rock-salt TiN (Fm-3m), +0.5% [110] uniaxial strain by PBEsol -> density 5.515 g cm⁻³, mean NN distance 2.101 Å, shortest N–X distance (X in the first shell) 2.101 Å, distance from N to its farthest first-shell neighbor 2.106 Å, average transverse strain -0.122 %; vs experimental value: unstrained TiN (cubic, Fm-3m): density = 5.44 g/cm³ (theoretical (X-ray) density)
Eu3STe2 (P-3m1) by PBE -> density 6.566 g cm⁻³, mean NN distance 3.116 Å, lattice parameter along the a axis 4.441 Å, unit-cell parameter c 11.00 Å, ⟨dNN⟩ (Eu site, 6-fold coordination) 3.156 Å
Nb3Co3SnGeSi2 (Pm) by PBEsol -> density 7.676 g cm⁻³, mean NN distance 2.372 Å, lattice parameter along the a axis 6.107 Å, b-axis length 3.566 Å, unit-cell parameter c 6.986 Å, lattice parameter β (conventional cell) 91.22 degrees
Nb5TiN6 (P-3m1) by PBE -> density 7.792 g cm⁻³, mean NN distance 2.189 Å, lattice parameter along the a axis 3.098 Å, unit-cell parameter c 15.29 Å, ⟨dNN⟩ (Nb site, 6-fold coordination) 2.207 Å
O6 Pb1 Sr1 Zr2 (Pmm2) by PBE -> density 6.420 g cm⁻³, mean NN distance 2.162 Å, lattice parameter along the a axis 4.158 Å, b-axis length 8.349 Å, unit-cell parameter c 4.272 Å, ⟨dNN⟩ (Zr site, 5-fold coordination) 2.081 Å
cubic LaFeO3 by PBE -> density 6.961 g cm⁻³, mean NN distance 2.095 Å, lattice parameter along the a axis 3.869 Å, ⟨dNN⟩ (Fe site, 6-fold coordination) 1.934 Å; vs experimental value: LaFeO3 (orthorhombic perovskite, Pbnm, Pnma): density = 6.705 g/cm³ (powder, XRD Rietveld refinement)
As4 Cr3 Ru1 (P2/m) by PBEsol -> density 7.446 g cm⁻³, mean NN distance 2.490 Å, lattice parameter along the a axis 5.485 Å, b-axis length 3.663 Å, unit-cell parameter c 6.179 Å, lattice parameter β (conventional cell) 90.29 degrees
Hf1 N4 Si2 (I-42d) by PBE -> density 6.470 g cm⁻³, mean NN distance 1.802 Å, lattice parameter along the a axis 7.143 Å, unit-cell parameter c 5.849 Å, ⟨dNN⟩ (Hf site, 4-fold coordination) 2.127 Å
Nb1 S4 W1 (P-6m2) by rev-vdW-DF2 -> density 6.035 g cm⁻³, mean NN distance 2.445 Å, lattice parameter along the a axis 3.244 Å, unit-cell parameter c 12.22 Å, ⟨dNN⟩ (Nb site, 6-fold coordination) 2.459 Å
ordered Si0.5Ge2.5P4 (Cc) by PBEsol -> density 3.643 g cm⁻³, mean NN distance 2.301 Å, lattice parameter along the a axis 9.882 Å, b-axis length 16.73 Å, unit-cell parameter c 7.047 Å, lattice parameter β (conventional cell) 90.69 degrees
Cd1 La2 P2 Te1 (P-6m2) by PBE -> density 4.612 g cm⁻³, mean NN distance 2.736 Å, lattice parameter along the a axis 4.592 Å, unit-cell parameter c 11.43 Å, ⟨dNN⟩ (Cd site, 2-fold coordination) 2.407 Å
Al6 As1 P5 (Cm) by r2SCAN -> density 2.598 g cm⁻³, mean NN distance 2.374 Å, lattice parameter along the a axis 16.96 Å, b-axis length 3.894 Å, unit-cell parameter c 7.787 Å, lattice parameter β (conventional cell) 103.3 degrees